DFT results

crystal; symmetry; system; method; remark; result; expt.
rhombohedral graphite (C); R-3m; neutral C vacancy, under -0.75% of biaxial strain in the (0001) plane, 32-atom cell; PBE; doubtful; "M_tot per cell 0.445 Bohr magnetons; max. atomic spin moment ms 0.066 Bohr magnetons"; -
Co3NiFe8; Pm-3m; Ge_{Fe}, 1 in 16; PBEsol; -; substitutional energy -1.51 eV; -
ZrSn3O8; R-3; -; rigid-ion Morse (force field); -; "Hill-averaged shear modulus GH 133.7 GPa; polycrystalline Young's modulus (Hill) 338.6 GPa; VRH Poisson's ratio 0.267; longitudinal acoustic velocity (polycrystalline average) 7.699 km/s; S-wave velocity of the polycrystalline material 4.342 km/s; Debye temperature from elastic constants 642.2 K"; -
Al2PAs; Pmn21; neutral H interstitial, 32-atom cell; PBE; doubtful; "M_tot per cell 0.000 Bohr magnetons; max. atomic spin moment ms 0.000 Bohr magnetons"; -
GeBiSbTe4; -; neutral V_{Sb} in a sheet, 28-atom cell; RPBE; doubtful; work function Φ 4.95 eV; -
ordered Si0.5Ge0.5; Pmna; P_{Ge}, under -3% of biaxial strain in the (001) plane, 25% P; PBEsol; -; "a 3.813 Å; lattice parameter b 7.626 Å; c-axis lattice parameter 5.572 Å; average distance from the dopant site to its 4 nearest neighbors 2.357 Å; volumetric strain based on volume per atom -1.929 %"; -
SnMoS4; Cm; free-standing 2D crystal, 1 layer; LDA; -; energy of cleavage 0.43 J/m²; -
SnBiSbSe4; R3m; free-standing 2D crystal, 2 layers; PBE0; -; calculated Eg (direct) 1.175 eV; -
TaNbC; P3m1; neutral Nb vacancy, 27-atom cell; PBE; -; average DOS within approximately ±0.4 eV of the Fermi level 0.452 states/eV per atom; -
ordered Mg0.5Zn0.5O; -; slab model of the (110) surface, about 8 Å thick ({100} on the underlying cubic axes); PBE; -; electron affinity 3.18 eV; -
RuAg; R-3m; -; PBEsol; -; "a 2.711 Å; c-axis lattice parameter 13.97 Å; D_calc 11.70 g/cm3; mean nearest-neighbour distance 2.711 Å; average distance from Ag to its 12 nearest neighbors 2.758 Å"; -
ordered Al0.5In0.5N; P3m1; -; PBE; -; calculated E_gap 0.89 eV; Al0.5In0.5N (alloy, wurtzite, P63mc): optical gap = 2.56 eV (film, sputtered on sapphire, degenerate n-type 10^20-10^21 cm-3, Burstein-Moss shifted)
InAl2P2As; P3m1; (11-20) surface, 8.0 Å film; LDA; doubtful: it includes the strain energy of another functional's geometry; specific surface energy 0.90 J/m²; -
CoPdGeSi; P21; -; MACE-MPA-0 (machine-learned potential); without LO-TO splitting; top zone-centre optical mode 384 cm-1; -
CaMg2Sb2; P-3m1; (0001) surface, 22.7 Å film; LDA; doubtful: it includes the strain energy of another functional's geometry; specific surface energy 0.60 J/m²; -
Mn3Co2Ni7; P2/m; -; r2SCAN+rVV10; -; "average DOS within approximately ±0.4 eV of the Fermi level 0.627 states/eV per atom; spin polarization near EF -40.46 %; max. atomic spin moment ms 3.543 Bohr magnetons"; -